Calculated properties

r²SCAN+rVV10 gives BaAg6Bi2 in P4/mmm a mean Bader basin volume (Ba) of 29.7 Å³, a mean Bader basin volume (Ag) of 19.6 Å³ and a mean Bader basin volume (Bi) of 34.3 Å³. r²SCAN predicts that Ti3V3Au2 in R32 has a mean Bader basin volume (Ti) of 11.3 Å³, a mean Bader basin volume (V) of 13.5 Å³ and a mean Bader basin volume (Au) of 25.2 Å³. r²SCAN gives B2 FeRh in Pm-3m a mean Bader basin volume (Fe) of 10.3 Å³ and a mean Bader basin volume (Rh) of 16.5 Å³. r²SCAN+rVV10 predicts that Sr$_{3}$YS$_{4}$ in Cmmm has a mean Bader basin volume (Sr) of 18.5 Å³, a mean Bader basin volume (Y) of 15.9 Å³ and a mean Bader basin volume (S) of 32.5 Å³.